Calculations on a surface In atom (bonded to 5 O, and to O of the adsorbate; 1.5 Å below the adsorbate-free surface's top heavy atom; one of 2 alike) beside reacted HCOOH (split into CHO2 (on In) and H (on O)) on fluorinated bixbyite In2O3(111), with 3.4 bridging F per nm² (coverage 0.56 per nm²) with PBEsol ΔSCF on r2SCAN+rVV10 geometries (remark: its lab check passed, but had no case like this; its calibration, in a metal, may not carry over; other products may be lower) yield a core-level In 3d5/2 binding energy (from the vacuum level of the adsorbate-free surface, calibrated to one measured line) of 450.08 eV.
Calculations on a surface In atom (bonded to 3 As, and to N of the adsorbate; level with the adsorbate-free surface's top heavy atom) beside the adsorbed product of the step SiH3(NiPr2) → SiH3* + NiPr2* on clean InAs(110) (coverage 0.64 per nm²) with r2SCAN ΔSCF on r2SCAN+rVV10 geometries (remark: its lab check passed, but had no case like this; its calibration, in a metal, may not carry over; the product may have lower forms) yield a core-level In 3d5/2 binding energy (from the vacuum level of the adsorbate-free surface, calibrated to one measured line) of 448.77 eV.